Calculated properties

FeCo3Cd4 (space group P4/mmm, No. 123) / PBEsol / energy of formation: 0.40 eV per atom